Compound & Space group & Case & Functional & Remark & Result & experiment \\
\hline
TiAl$_{2}$Cu$_{2}$ & R$\bar{3}$m, No. 166 & - & DFT (r2SCAN) & - & density of states within about 0.4 eV of the Fermi level 0.625 states/eV per atom & - \\
Cd$_{3}$Zn$_{3}$S$_{2}$Se$_{4}$ & P3m1, No. 156 & neutral Cd-on-Zn antisite defect (next to 3 S and 1 Se), 48-atom cell, from the pure elements & hybrid DFT (HSE06) & - & formation energy 0.06 eV & - \\
IrPt6Pd & P4/mmm & neutral Ir vacancy, 32-atom cell & DFT (r2SCAN) & - & density of states within about 0.4 eV of the Fermi level 1.380 states/eV per atom & - \\
Pt$_{3}$Cu$_{4}$Al(11$\bar{2}$0) surface & R3m, No. 160 & 5.4 Å film & DFT (r2SCAN) & - & density of states within about 0.2 eV of the Fermi level 0.666 states/eV per atom & - \\
FeCo$_{4}$Al$_{3}$ & P4/mmm, No. 123 & - & DFT (r2SCAN) & - & transverse speed of sound in a polycrystal 4.356 km/s; elastic Debye temperature 638.0 K & - \\
Nb6InS8 & P3 & neutral In-on-S antisite (site 4 of 4), 30-atom cell, from the pure elements & hybrid DFT (HSE06) & doubtful: it includes the strain energy of another functional's geometry & formation energy 3.92 eV & - \\
In$_{2}$NP & P3m1, No. 156 & neutral interstitial H, 32-atom cell & hybrid DFT (HSE06) & - & calculated gap between filled and empty levels 0.000 eV & - \\
Pd$_{2}$Ni$_{3}$PtSi$_{4}$ & Amm2, No. 38 & - & PET-OMat-S (machine-learned potential) & - & volume 12.9 Å³/atom & - \\
Mg$_{4}$Pt$_{5}$Al(110) surface & P4/mmm, No. 123 & 8.3 Å film & hybrid DFT (HSE06) & - & density of states within about 0.2 eV of the Fermi level 0.284 states/eV per atom & - \\
Rb$_{2}$PdF$_{3}$Br(110) surface & Amm2, No. 38 & 5.4 Å film & DFT (PBEsol) & doubtful: the cells may differ in a second way, such as a distortion that only some of them made, so their differences needn't come from the stated change & surface energy 0.23 J/m2 & - \\
BaMg$_{2}$AgZn(100) surface & I4mm, No. 107 & 4.6 Å film & optB86b-vdW & doubtful: it includes the strain energy of another functional's geometry & surface energy 0.76 J/m2 & - \\
Fr$_{2}$NaFeCl$_{6}$ & Fm$\bar{3}$m, No. 225 & - & B3LYP & - & calculated widest gap near the Fermi level 3.164 eV; calculated gap between filled and empty levels 3.164 eV; largest spin moment on one atom 4.114 μB & - \\
CsPbBr$_{3}$ & Cmcm, No. 63 & S substituting for Br (4-fold site), 1 in 18 & DFT (PBEsol) & doubtful & substitution energy 2.35 eV & - \\
Hf$_{2}$ZrRh & P4/mmm, No. 123 & - & DFT (r2SCAN) & - & lattice constant a 3.278 Å; lattice constant c 7.356 Å & - \\
Ge3Si2 & I41/amd & - & DFT (r2SCAN) & - & calculated widest gap near the Fermi level 0.600 eV; calculated gap between filled and empty levels 0.600 eV & Si0.4Ge0.6 (alloy, amorphous): optical gap 1.41 eV (film, hydrogenated alloy) \\
YV$_{4}$Fe$_{8}$ & I4/mmm, No. 139 & neutral Fe vacancy defect (site 1 of 2), 26-atom cell & DFT (PBEsol) & doubtful & density of states within about 0.4 eV of the Fermi level 1.206 states/eV per atom; spin polarisation near the Fermi level -3.75 %; net spin moment of the cell 13.18 μB; largest spin moment on one atom 1.488 μB & - \\
Cs$_{2}$NaLaBr$_{2}$Cl$_{4}$ & I4/mmm, No. 139 & - & DFT (LDA) & - & calculated band gap 4.63 eV & - \\
HfNiSi$_{2}$ & P4/nmm, No. 129 & Fe substituting for Ni, 1 in 8 & DFT (PBEsol) & - & density of states within about 0.4 eV of the Fermi level 0.569 states/eV per atom & - \\
ordered Hf$_{0.75}$Zr$_{0.25}$Se$_{0.25}$Te$_{1.75}$ & - & Bi substituting for Hf (site 1 of 3) in a sheet, 1 in 12 & DFT (r2SCAN) & doubtful & work function 5.22 eV & - \\
KSrSb & P63/mmc & - & DFT (LDA) & - & calculated band gap 0.30 eV & - \\
Hf5ZrGa2O2 & Amm2 & - & SevenNet-l3i5 (machine-learned potential) & - & energy of mixing from Zr3GaO and Hf3GaO in the Cmcm structure 3.870 meV/atom & - \\
YPt2Cu & P4/mmm & Fe substituting for Pt, 1 in 16 & SevenNet-l3i5 (machine-learned potential) & - & substitution energy 2.16 eV & - \\
BaCu$_{3}$S$_{3}$ & R$\bar{3}$, No. 148 & P substituting for S, 1 in 12 & DFT (r2SCAN) & - & density of states within about 0.4 eV of the Fermi level 0.628 states/eV per atom & - \\
HgMoIr$_{2}$ & P4/mmm, No. 123 & - & DFT (PBEsol) & - & elastic constant C33 328.3 GPa; elastic constant C44 84.24 GPa; Poisson's ratio (Hill average) 0.319; longitudinal speed of sound in a polycrystal 4.545 km/s; transverse speed of sound in a polycrystal 2.344 km/s; elastic Debye temperature 312.6 K & - \\
A15 Mo$_{3}$Al & Pm$\bar{3}$n, No. 223 & - & DFT (PBEsol) & - & density of states within about 0.4 eV of the Fermi level 0.431 states/eV per atom & - \\
RbTlS & P3m1, No. 156 & - & hybrid DFT (HSE06) & - & calculated widest gap near the Fermi level 2.130 eV; calculated gap between filled and empty levels 2.130 eV & - \\
Ga$_{4}$Al$_{4}$N$_{7}$P & Cm, No. 8 & neutral Ga vacancy defect (site 2 of 4), 32-atom cell, from the pure elements & DFT (LDA) & doubtful: it includes the strain energy of another functional's geometry & formation energy 6.07 eV & - \\
CdSiAs$_{2}$ & P$\bar{4}$m2, No. 115 & neutral Cd-on-As antisite defect, 32-atom cell, from the pure elements & DFT (PBEsol) & - & formation energy 0.95 eV & - \\
BaLaTe$_{2}$ & R3m, No. 160 & - & rMS-RPBEl & - & density of states within about 0.4 eV of the Fermi level 0.558 states/eV per atom & - \\
Hg4Po3Te & Pm-3m & - & DFT (PBEsol) & - & calculated band gap 0.00 eV & - \\
In$_{2}$AlN$_{3}$ & P$\bar{3}$m1, No. 164 & - & hybrid DFT (HSE06) & - & calculated smallest direct gap 2.321 eV & - \\
ZrTe & - & Se substituting for Te in a sheet, 1 in 18 & SevenNet-l3i5 (machine-learned potential) & - & substitution energy -0.94 eV & - \\